Calculated properties

C6 Hf4 Nb1 Ti1 (space group P3m1), W atom occupying a Hf lattice site (site 1 of 4), 1 out of 16; DFT (LDA) (remark: doubtful: it includes the strain energy of another functional's geometry); substitution energy E_sub 1.54 eV